DFT results

AgCu2SbTe4 (I-42m, No. 121) / DFT-HSE06 (remark: doubtful) / calculated band gap Eg: 0.30 eV
Zr2Rh3Si (zirconium rhodium silicide) (R-3m, No. 166) / PET-OMat-S (machine-learned potential) (remark: without LO-TO splitting) / top zone-centre optical mode: 382 cm-1
SrZnSb (strontium zinc antimonide) (P63/mmc, No. 194) / r2SCAN+rVV10 / calculated band gap Eg: 0.00 eV
CoNiHg2 (P4/mmm) / DFT-HSE06 (remark: not the ground state; doubtful) / E_f: 0.10 eV/atom
Fe2CoIr6 (P-31m), +3% biaxial strain in the (0001) plane / DFT-r2SCAN / near-Fermi-level density of states (DOS, window half-width ≈ 0.2 eV): 0.816 states/eV per atom / degree of spin polarisation around EF: 0.05 % / maximum local spin moment: 3.206 μB / E_strained − E_unstrained: 45.30 meV atom⁻¹ / ⟨σ∥⟩ (tension positive): 16.53 GPa
BeMg4SSe4 (R3m, No. 160) / DFT-PBEsol (remark: without LO-TO splitting) / top zone-centre optical mode: 523 cm-1
InAl3BiAs3 (Pm) / PET-MAD-S 1.6 (machine-learned potential) / E_f: -0.37 eV/atom
Ti4Cr intermetallic (I4/m, No. 87), (001) in-plane biaxial strain of +3%, no out-of-plane cell relaxation / DFT-HSE06 / lowest optical phonon frequency at Γ (imaginary shown as negative): 116.8 cm-1